First-principles data

formula, symmetry, case, measured, functional, remark, surface energy γ [J m⁻²]
TiMnF6(001) surface, Fm-3m, film 15.8 angstroms in thickness, -, r2SCAN+rVV10, -, 0.37
ordered CdS0.75Te0.25(11-20) surface, R3m, film 8.5 angstroms in thickness, -, HSE, -, 0.27
lakargiite (ZrCaO3), -, "(001) slab, film 11.1 angstroms in thickness", -, vdW-DF2, doubtful: it includes the strain energy of another functional's geometry, 1.17
Mo5Ta(10-10) surface, P-3m1, film 3.9 angstroms in thickness, -, MACE-MPA-0 (machine-learned potential), -, 2.82
BiCu2Sc2(101) surface, P4/mbm, film 5.0 angstroms in thickness, -, MACE-MPA-0 (machine-learned potential), -, 1.06
ordered Ta0.5Nb0.5C(001) surface, I41/amd, film 6.7 angstroms in thickness, -, r²SCAN, -, 1.62
SnPb2S3(100) surface, Immm, film 8.3 angstroms in thickness, -, r²SCAN, -, 0.20
YP5(001) surface, P21/m, film 15.5 angstroms in thickness, -, GAM, -, 1.49
WNb2HfN4(11-20) surface, P-6m2, film 4.5 angstroms in thickness, -, PET-OMat-S (machine-learned potential), -, 1.86
ZnMg5(110) surface, P4/mmm, film 6.7 angstroms in thickness, -, HSE, doubtful: it includes the strain energy of another functional's geometry, 0.74
Fe(111) surface, Fm-3m, film 5.9 angstroms in thickness, Fe (phase not stated): mean surface energy 2.1 J/m² (generally measured just below melting point), r²SCAN, doubtful, 2.45
Ga2Pd4LaCa(11-20) surface, P-6m2, film 10.9 angstroms in thickness, -, PET-OMAD-S (machine-learned potential), -, 1.02
chalcopyrite BeGeAs2(110) surface, -, film 7.6 angstroms in thickness, -, MS2, doubtful: it includes the strain energy of another functional's geometry, 0.96
BiInAg(100) surface, Immm, film 8.3 angstroms in thickness, -, GGA-PBEsol, -, 0.68
AuWTa(100) surface, P4/nmm, film 4.9 angstroms in thickness, -, PET-OMAD-S (machine-learned potential), -, 2.83
Ta2CN(11-20) surface, P3m1, film 6.5 angstroms in thickness, -, PET-MAD-S 1.6 (machine-learned potential), -, 1.91
Zn2Fe(001) surface, Cmcm, film 8.4 angstroms in thickness, -, r2SCAN+rVV10, doubtful: it includes the strain energy of another functional's geometry, 1.64
InPt2Gd(10-10) surface, P63/mmc, film 3.9 angstroms in thickness, -, HSE, doubtful: it includes the strain energy of another functional's geometry, 1.66
ordered Mg0.2Cd0.8O(001) surface, I4/m, film 9.2 angstroms in thickness, -, r²SCAN, -, 0.78
Be2CaN2(100) surface, I4/mcm, film 5.5 angstroms in thickness, -, PET-OMat-S+D3(BJ) (machine-learned potential), -, 2.69
ThCs2I6(10-10) surface, P-3m1, film 7.2 angstroms in thickness, -, SOGGA, doubtful: it includes the strain energy of another functional's geometry, 0.06
Ti3MoN2, C2/m, "(100) surface, 8.5 Å film", -, r2SCAN+SOC, -, 1.77
GaPt2La(11-20) surface, P63/mmc, film 10.9 angstroms in thickness, -, BEEF-vdW, doubtful: it includes the strain energy of another functional's geometry, 1.07
Zn2CaRb2S4(010) surface, C2/m, film 4.0 angstroms in thickness, -, PET-OMat-S (machine-learned potential), -, 0.28
Ga2RhMg3(010) surface, Immm, film 8.8 angstroms in thickness, -, WC, doubtful: it includes the strain energy of another functional's geometry, 1.10
SnInPt2Ba(010) surface, P21/m, film 4.7 angstroms in thickness, -, SevenNet-0 (machine-learned potential), -, 0.47
CdAs2(001) surface, P41212, film 15.4 angstroms in thickness, -, GGA-PBEsol, -, 0.34
Hf3N, R-3c, "(11-20) surface, 11.0 Å film", -, r2SCAN+SOC, doubtful: it includes the strain energy of another functional's geometry, 2.66
orthorhombic SnTi3(110) surface, -, film 15.0 angstroms in thickness, -, LDA, doubtful: it includes the strain energy of another functional's geometry, 1.83
Ru2Ti3(110) surface, P4/mmm, film 8.6 angstroms in thickness, -, r²SCAN, -, 2.48
PtSeTe(010) surface, C2/m, film 9.9 angstroms in thickness, -, PET-OMat-S (machine-learned potential), -, 0.76
Ga6Cu3La2(10-10) surface, P-62m, film 6.6 angstroms in thickness, -, r²SCAN, -, 1.24